Relaxed structures from a DFT study of Nb on Hf's site next to Sr on Hf's site in HfO2 (P21/c)

They can include metastable forms and reference structures, such as a clean host or a free molecule. Learned potentials proposed many of the starting structures, and made any amorphous part.

A periodic cell (Hf94NbO192Sr, charge -2, net moment 1 μB), relaxed in r2SCAN:
288
Lattice="11.9696 0 -10.4452 -14.469 -5.1817 -5.2226 -8.4842 10.3633 -10.4452" pbc="T T T"
O -6.389 6.291 -23.68
O -11.169 3.902 -23.393
O -4.218 6.919 -22.676
Hf -7.631 2.806 -22.402
Hf -2.515 7.991 -22.414
Hf -10.588 5.373 -21.985
Hf -5.375 5.381 -21.968
O -13.911 4.329 -21.713
O -8.782 4.381 -21.748
O -6.997 1.307 -20.999
O -1.848 6.513 -21.004
O -11.624 3.834 -20.77
O -6.494 3.788 -20.777
O -6.844 6.362 -20.839
O -1.376 9.026 -20.781
O -4.678 0.856 -20.07
O 0.442 6.036 -20.069
O -9.777 6.054 -20.104
O -4.563 6.086 -20.073
Hf -13.187 4.969 -19.798
Hf -8.044 4.979 -19.804
Hf -2.929 4.96 -19.795
Hf 2.147 10.149 -19.805
Hf -10.963 2.37 -19.363
Hf -5.851 2.363 -19.362
Hf -5.836 7.558 -19.358
Hf -0.737 7.557 -19.37
O -14.352 3.448 -19.096
O -9.237 3.434 -19.109
O -4.124 3.448 -19.09
O -4.098 8.638 -19.078
O 0.992 8.619 -19.1
O -7.429 1.251 -18.389
O -2.31 1.253 -18.391
O -12.538 6.436 -18.386
O -2.289 6.436 -18.379
O 2.801 6.428 -18.388
O -7.438 6.439 -18.344
O -6.942 -1.26 -18.166
O -17.155 3.933 -18.169
O -12.042 3.928 -18.165
O -6.926 3.929 -18.165
O -1.81 3.922 -18.161
O -1.796 9.111 -18.165
O -10.234 1.736 -17.458
O -5.119 1.729 -17.455
O -0.013 1.761 -17.461
O -10.233 6.914 -17.468
O -5.102 6.908 -17.453
O 0.003 6.912 -17.459
O 5.101 6.918 -17.449
Hf -3.386 -2.365 -17.183
Hf -13.616 2.81 -17.191
Hf -8.505 2.811 -17.199
Hf -3.393 2.807 -17.188
Hf 1.725 2.804 -17.187
Hf -8.499 7.991 -17.186
Hf -3.379 7.996 -17.191
Hf 1.717 7.98 -17.192
Hf -11.411 0.216 -16.753
Hf -1.168 0.219 -16.751
Hf -16.509 5.412 -16.759
Hf -11.401 5.404 -16.756
Hf -1.173 5.398 -16.751
Hf 3.937 5.394 -16.752
Hf -6.295 0.213 -16.749
Hf -6.292 5.405 -16.748
O -9.684 -0.858 -16.486
O -4.58 -0.865 -16.485
O -19.892 4.33 -16.507
O -14.781 4.323 -16.489
O -9.671 4.328 -16.488
O -4.565 4.322 -16.479
O 0.559 4.331 -16.488
O -4.558 9.506 -16.481
O -2.734 -3.836 -15.771
O -12.976 1.347 -15.777
O -7.869 1.342 -15.783
O -2.76 1.342 -15.784
O 2.374 1.337 -15.782
O -12.968 6.521 -15.781
O -7.864 6.523 -15.759
O -2.746 6.518 -15.774
O 2.368 6.515 -15.779
O -7.38 -1.332 -15.558
O -2.265 -1.322 -15.584
O -17.58 3.843 -15.557
O -7.368 3.85 -15.556
O 2.858 3.843 -15.553
O -12.474 3.851 -15.556
O -2.255 3.855 -15.556
O -2.25 9.028 -15.556
O -7.371 9.031 -15.537
O 4.675 0.85 -14.857
O -10.666 0.866 -14.852
O -0.439 0.89 -14.864
O -10.663 6.041 -14.851
O -0.435 6.049 -14.853
O -15.752 6.05 -14.876
O -0.44 -4.346 -14.844
O -5.561 0.859 -14.85
O -5.555 6.045 -14.845
O 4.668 6.028 -14.843
Hf 1.282 -0.252 -14.594
Hf -8.941 -0.214 -14.581
Hf -3.817 -0.224 -14.578
Hf -19.148 4.948 -14.585
Hf -14.054 4.968 -14.583
Hf -8.937 4.968 -14.578
Hf -3.827 4.97 -14.578
Hf 1.291 4.964 -14.578
Hf 6.397 4.954 -14.575
Hf -3.824 10.148 -14.582
Hf -6.727 -2.805 -14.147
Nb -1.62 -2.829 -14.144
O 0.041 -1.734 -14.131
Hf -16.955 2.373 -14.131
Hf -11.835 2.379 -14.146
Hf -6.722 2.374 -14.147
Hf -1.612 2.379 -14.146
Hf 3.485 2.351 -14.137
Hf -11.837 7.558 -14.143
Hf -6.726 7.561 -14.135
Hf -1.611 7.558 -14.144
O -10.117 -1.715 -13.868
O -5.025 -1.719 -13.878
O -20.325 3.427 -13.88
O 5.219 3.439 -13.878
O -15.223 3.453 -13.867
O -10.108 3.451 -13.874
O -5.007 3.46 -13.875
O 0.109 3.472 -13.876
O -10.101 8.622 -13.879
O -4.991 8.626 -13.877
O -3.395 -3.978 -13.169
O -13.403 1.257 -13.17
O -8.299 1.261 -13.172
O -3.203 1.283 -13.183
O 1.882 1.281 -13.164
O 7.04 1.252 -13.17
O -13.395 6.429 -13.168
O -8.296 6.437 -13.16
O 1.927 6.44 -13.166
O -3.185 6.451 -13.167
O 2.563 -1.164 -13.075
O -7.809 -1.247 -12.952
O -2.719 -1.219 -12.962
O -12.916 -1.249 -12.943
O -18.016 3.854 -12.918
O -12.908 3.922 -12.945
O -7.803 3.931 -12.944
O 2.424 3.934 -12.945
O -2.704 3.953 -12.947
O -7.8 9.109 -12.937
O -1.229 -3.387 -12.325
O -6.024 -3.418 -12.224
O -16.199 1.711 -12.241
O -11.1 1.735 -12.237
O -5.996 1.744 -12.239
O 4.224 1.722 -12.248
O 9.351 1.737 -12.234
O -0.928 1.819 -12.221
O -11.094 6.914 -12.239
O -5.987 6.918 -12.231
O -0.877 6.921 -12.24
Hf -9.374 -2.375 -11.977
Hf -4.244 -2.384 -11.993
Hf -14.474 2.797 -11.97
Hf -9.369 2.806 -11.969
Hf -4.258 2.811 -11.973
Hf 0.845 2.807 -11.97
Hf 5.943 2.799 -11.973
Hf -9.372 7.994 -11.964
Hf -4.254 7.992 -11.971
Sr 0.829 -2.464 -11.946
Hf -7.155 -4.957 -11.541
Hf -17.388 0.213 -11.527
Hf -12.269 0.213 -11.535
Hf -7.15 0.213 -11.537
Hf -2.05 0.239 -11.515
Hf 3.034 0.182 -11.54
Hf 8.175 0.22 -11.538
Hf -12.264 5.396 -11.534
Hf -7.159 5.399 -11.529
Hf -2.046 5.405 -11.528
O -15.657 -0.858 -11.252
O -10.542 -0.853 -11.268
O -5.431 -0.852 -11.267
O 4.806 -0.85 -11.269
O -10.532 4.326 -11.265
O -5.433 4.328 -11.262
O -0.313 4.349 -11.259
O -10.545 9.513 -11.281
O -0.333 -0.626 -11.226
O -15.634 4.297 -11.247
O -8.734 -3.847 -10.562
O -13.842 1.329 -10.556
O -8.733 1.334 -10.559
O 6.602 1.342 -10.568
O -8.73 6.518 -10.553
O -3.624 6.522 -10.55
O -3.639 -3.852 -10.533
O -3.654 1.36 -10.542
O 1.502 1.376 -10.543
O -13.347 -1.338 -10.336
O -8.235 -1.338 -10.349
O -3.125 -1.336 -10.339
O -13.321 3.837 -10.336
O -8.231 3.842 -10.333
O -3.123 3.861 -10.331
O 1.991 3.867 -10.33
O -8.235 9.025 -10.333
O 2.084 -1.245 -10.207
O -6.431 -4.334 -9.625
O -11.537 0.85 -9.623
O -6.432 0.85 -9.625
O 8.887 0.845 -9.637
O -1.364 0.882 -9.554
O 3.836 0.898 -9.637
O -6.43 6.03 -9.619
O -1.309 6.047 -9.627
Hf -14.919 -0.221 -9.356
Hf -9.806 -0.222 -9.363
Hf -4.692 -0.217 -9.367
Hf 0.402 -0.199 -9.371
Hf 5.524 -0.209 -9.368
Hf -9.805 4.962 -9.356
Hf -4.7 4.965 -9.354
Hf 0.413 4.966 -9.356
Hf -12.709 -2.809 -8.92
Hf -7.592 -2.805 -8.933
Hf -2.473 -2.808 -8.932
Hf -12.701 2.371 -8.918
Hf -7.594 2.368 -8.92
Hf -2.502 2.39 -8.906
Hf 2.635 2.371 -8.929
Hf -7.593 7.558 -8.918
O -10.968 -1.755 -8.683
O -5.86 -1.737 -8.66
O -0.742 -1.745 -8.662
O -10.97 3.444 -8.656
O -5.866 3.442 -8.652
O -16.097 -1.73 -8.647
O -0.763 3.464 -8.639
O -9.161 -3.921 -7.959
O 6.164 1.258 -7.95
O -9.171 1.254 -7.947
O -4.066 1.254 -7.934
O 1.061 1.268 -7.937
O -4.056 6.42 -7.938
O -8.661 -1.253 -7.754
O -13.784 -1.256 -7.731
O -3.554 -1.254 -7.727
O 1.547 -1.264 -7.674
O -8.668 3.923 -7.72
O -3.573 3.928 -7.709
O -11.981 -3.431 -7.01
O -6.852 -3.446 -7.03
O -6.864 1.733 -7.018
O 3.369 1.731 -7.015
O -1.764 1.76 -6.984
Hf -10.242 -2.368 -6.759
Hf -5.127 -2.37 -6.753
Hf -5.137 2.8 -6.739
Hf -0.019 2.807 -6.746
Hf -13.135 -4.962 -6.301
Hf -8.038 0.208 -6.314
Hf -2.917 0.221 -6.31
Hf 2.193 0.214 -6.31
O -6.295 -0.853 -6.053
O -11.371 -0.787 -6.13
O -1.189 -0.847 -6.042
O -6.307 4.319 -6.037
O -9.597 -3.851 -5.365
O -4.49 1.334 -5.33
O 0.62 1.336 -5.328
O -9.096 -1.354 -5.175
O -3.989 -1.335 -5.116
O -3.997 3.838 -5.104
O 2.925 0.847 -4.396
O -2.188 0.851 -4.394
Hf -5.57 -0.222 -4.139
Hf -0.456 -0.215 -4.128
Hf -8.466 -2.798 -3.703
Hf -3.353 2.371 -3.692
O -6.694 -1.761 -3.447
O 0.184 1.254 -2.716
O -4.413 -1.255 -2.503

A periodic cell (Hf94NbO192Sr, charge -3, net moment 2 μB), relaxed in r2SCAN:
288
Lattice="11.9696 0 -10.4452 -14.469 -5.1817 -5.2226 -8.4842 10.3633 -10.4452" pbc="T T T"
O -6.542 6.44 -23.651
O -11.194 3.856 -23.479
O -4.216 6.903 -22.71
Hf -7.651 2.854 -22.426
Hf -2.522 7.989 -22.414
O -8.877 4.286 -21.953
Nb -10.613 5.407 -21.98
Hf -5.419 5.389 -21.983
O -13.952 4.307 -21.7
O -6.817 6.668 -21.076
O -7.035 1.307 -20.992
O -1.864 6.524 -21.002
O -6.334 3.751 -20.907
O -11.651 3.788 -20.781
O -1.385 9.032 -20.781
O -4.69 0.871 -20.079
O -4.655 6.032 -20.06
O 0.438 6.04 -20.076
O -10.09 6.076 -20.138
Hf -13.156 4.978 -19.823
Hf -2.952 4.964 -19.8
Sr -8.1 5.051 -19.803
Hf 2.176 10.135 -19.797
Hf -5.883 2.411 -19.375
Hf -5.82 7.575 -19.363
Hf -0.734 7.559 -19.362
Hf -10.97 2.35 -19.349
O -14.353 3.447 -19.089
O -4.104 3.436 -19.099
O -4.105 8.651 -19.086
O 0.953 8.654 -19.093
O -9.256 3.219 -19.05
O -7.413 1.215 -18.373
O -2.301 1.246 -18.391
O -2.294 6.436 -18.39
O 2.787 6.411 -18.394
O -12.564 6.443 -18.35
O -6.925 -1.276 -18.16
O -17.156 3.929 -18.181
O -12.043 3.928 -18.163
O -1.804 3.921 -18.163
O -7.293 6.596 -18.234
O -1.805 9.118 -18.171
O -6.833 3.837 -18.043
O -5.075 1.689 -17.47
O -0.001 1.726 -17.461
O -10.224 6.924 -17.462
O -5.009 6.871 -17.46
O 0.005 6.906 -17.465
O 5.116 6.861 -17.491
O -10.28 1.706 -17.381
Hf -3.382 -2.381 -17.18
Hf -13.611 2.813 -17.198
Hf -8.517 2.793 -17.205
Hf -3.393 2.801 -17.195
Hf 1.725 2.8 -17.187
Hf -8.483 7.986 -17.196
Hf -3.37 7.99 -17.186
Hf 1.742 8.006 -17.194
Hf -6.279 0.219 -16.759
Hf -1.175 0.208 -16.752
Hf -16.514 5.396 -16.766
Hf -11.393 5.407 -16.763
Hf -6.277 5.399 -16.753
Hf -1.163 5.399 -16.757
Hf 3.94 5.392 -16.76
Hf -11.422 0.203 -16.737
O -9.686 -0.875 -16.471
O -4.56 -0.879 -16.475
O -14.782 4.33 -16.489
O -9.661 4.341 -16.495
O -4.535 4.318 -16.469
O 0.551 4.308 -16.486
O -19.878 4.35 -16.531
O -4.562 9.512 -16.486
O -2.742 -3.859 -15.786
O -12.986 1.341 -15.765
O -7.855 1.323 -15.77
O -2.739 1.329 -15.778
O 2.371 1.322 -15.783
O -12.977 6.521 -15.766
O -2.723 6.514 -15.771
O 2.354 6.479 -15.797
O -7.873 6.516 -15.733
O -7.371 -1.339 -15.555
O -2.245 -1.344 -15.554
O -17.579 3.841 -15.588
O -12.476 3.848 -15.556
O 2.852 3.814 -15.556
O -7.363 9.028 -15.56
O -2.261 9.024 -15.554
O -2.237 3.84 -15.549
O -7.373 3.855 -15.51
O -0.433 -4.342 -14.865
O -5.541 0.867 -14.854
O -0.43 0.86 -14.853
O 4.674 0.852 -14.851
O -15.774 6.037 -14.862
O -10.685 0.833 -14.815
O -10.672 6.036 -14.847
O -5.541 6.041 -14.843
O -0.429 6.033 -14.848
O 4.628 5.955 -14.833
Hf -8.939 -0.216 -14.58
Hf -3.819 -0.23 -14.576
Hf 1.299 -0.218 -14.585
Hf -19.162 4.955 -14.594
Hf -14.05 4.963 -14.582
Hf -8.934 4.965 -14.576
Hf -3.813 4.963 -14.583
Hf 1.3 4.963 -14.585
Hf 6.398 4.967 -14.579
Hf -3.828 10.143 -14.586
Hf -6.721 -2.811 -14.147
Hf -1.59 -2.838 -14.112
Hf -16.963 2.383 -14.145
Hf -11.839 2.373 -14.144
Hf -6.724 2.375 -14.148
Hf -1.605 2.371 -14.147
Hf 3.507 2.367 -14.137
Hf -6.728 7.549 -14.144
Hf -11.838 7.551 -14.141
Hf -1.594 7.558 -14.145
O -20.282 3.366 -13.984
O -10.115 -1.729 -13.867
O -5.016 -1.719 -13.879
O 0.132 -1.725 -13.913
O -15.216 3.443 -13.883
O -10.109 3.439 -13.877
O -4.992 3.45 -13.872
O 0.12 3.447 -13.874
O 5.238 3.424 -13.867
O -10.109 8.629 -13.876
O -4.993 8.62 -13.887
O -3.237 -3.904 -13.192
O 7.047 1.245 -13.165
O -13.411 1.258 -13.162
O -8.299 1.259 -13.166
O -3.182 1.26 -13.169
O 1.924 1.255 -13.165
O -13.405 6.433 -13.166
O -8.297 6.433 -13.152
O -3.18 6.44 -13.167
O 1.898 6.414 -13.15
O 2.443 -1.247 -12.953
O -18.013 3.944 -13.01
O -7.799 9.106 -12.961
O -12.921 -1.243 -12.937
O -7.809 -1.246 -12.947
O -2.69 -1.245 -12.949
O -12.91 3.926 -12.947
O -7.806 3.923 -12.928
O -2.684 3.93 -12.943
O 2.43 3.914 -12.94
O -6.027 -3.432 -12.245
O -0.863 -3.381 -12.25
O -16.211 1.74 -12.242
O -11.109 1.741 -12.228
O -5.989 1.736 -12.237
O -0.881 1.747 -12.238
O 4.24 1.724 -12.237
O 9.359 1.724 -12.238
O -11.097 6.912 -12.239
O -5.992 6.92 -12.233
O -0.879 6.92 -12.232
Hf -9.373 -2.372 -11.973
Hf -4.259 -2.388 -11.966
Hf 0.845 -2.363 -11.983
Hf -14.491 2.815 -11.969
Hf -9.376 2.808 -11.966
Hf -4.258 2.809 -11.972
Hf 0.846 2.811 -11.969
Hf 5.962 2.806 -11.965
Hf -9.366 7.988 -11.97
Hf -4.258 7.991 -11.978
Hf -7.156 -4.964 -11.527
Hf -17.408 0.242 -11.525
Hf -12.277 0.223 -11.529
Hf -7.157 0.217 -11.536
Hf -2.047 0.216 -11.532
Hf 3.054 0.214 -11.522
Hf 8.187 0.212 -11.527
Hf -12.273 5.399 -11.53
Hf -7.156 5.395 -11.526
Hf -2.048 5.406 -11.532
O -10.549 -0.854 -11.263
O -5.439 -0.851 -11.261
O 4.788 -0.862 -11.258
O -15.67 -0.848 -11.26
O -0.302 -0.814 -11.268
O -10.541 4.328 -11.267
O -5.425 4.323 -11.271
O -0.32 4.33 -11.261
O -15.607 4.356 -11.28
O -10.547 9.493 -11.26
O -8.751 -3.842 -10.562
O -13.847 1.34 -10.554
O -8.736 1.334 -10.556
O -3.629 1.346 -10.557
O 6.61 1.333 -10.562
O 1.495 1.364 -10.553
O -8.734 6.518 -10.553
O -3.626 6.517 -10.56
O -3.869 -3.789 -10.525
O -8.221 9.026 -10.371
O -13.359 -1.327 -10.33
O -8.24 -1.336 -10.338
O -3.12 -1.3 -10.338
O 1.999 -1.257 -10.303
O -13.328 3.843 -10.33
O -8.241 3.84 -10.329
O -3.122 3.851 -10.332
O 1.973 3.851 -10.318
O -6.473 -4.361 -9.601
O -11.537 0.857 -9.625
O -6.433 0.856 -9.628
O -1.319 0.877 -9.626
O 3.811 0.879 -9.627
O 8.915 0.857 -9.631
O -6.437 5.994 -9.632
O -1.316 6.043 -9.63
Hf -14.946 -0.207 -9.358
Hf -9.81 -0.219 -9.36
Hf -4.706 -0.213 -9.36
Hf 5.536 -0.207 -9.359
Hf -9.809 4.965 -9.352
Hf -4.699 4.967 -9.353
Hf 0.408 4.975 -9.351
Hf 0.414 -0.207 -9.347
Hf -12.714 -2.802 -8.921
Hf -7.595 -2.817 -8.927
Hf -2.529 -2.787 -8.929
Hf -12.71 2.374 -8.917
Hf -7.597 2.374 -8.918
Hf -2.49 2.381 -8.921
Hf 2.627 2.38 -8.92
Hf -7.591 7.558 -8.922
O -10.981 -1.735 -8.66
O -5.876 -1.735 -8.654
O -0.747 -1.73 -8.653
O -5.865 3.437 -8.655
O -16.097 -1.732 -8.644
O -10.977 3.444 -8.65
O -0.765 3.463 -8.643
O -9.175 -3.926 -7.952
O -4.056 1.266 -7.951
O 6.153 1.264 -7.952
O -4.035 6.424 -7.953
O -9.169 1.249 -7.947
O 1.047 1.29 -7.944
O -13.789 -1.26 -7.72
O -8.676 -1.255 -7.727
O -3.6 -1.223 -7.703
O 1.565 -1.192 -7.721
O -8.67 3.907 -7.72
O -3.566 3.927 -7.715
O -11.981 -3.43 -7.016
O -6.874 -3.435 -7.011
O -6.857 1.72 -7.022
O -1.754 1.745 -7.011
O 3.36 1.744 -7.011
Hf -10.244 -2.376 -6.75
Hf -5.136 -2.378 -6.741
Hf -5.13 2.807 -6.743
Hf -0.027 2.821 -6.743
Hf -13.141 -4.968 -6.32
Hf -8.029 0.211 -6.311
Hf -2.918 0.223 -6.306
Hf 2.195 0.229 -6.31
O -11.404 -0.848 -6.056
O -6.305 -0.858 -6.035
O -1.192 -0.834 -6.04
O -6.309 4.293 -6.036
O -9.595 -3.85 -5.352
O -4.494 1.333 -5.331
O 0.619 1.345 -5.333
O -9.103 -1.343 -5.118
O -3.994 -1.336 -5.103
O -3.991 3.838 -5.108
O -2.185 0.861 -4.397
O 2.924 0.857 -4.393
Hf -5.565 -0.22 -4.131
Hf -0.458 -0.219 -4.143
Hf -8.464 -2.818 -3.7
Hf -3.357 2.376 -3.691
O -6.732 -1.731 -3.431
O 0.188 1.252 -2.728
O -4.425 -1.261 -2.497
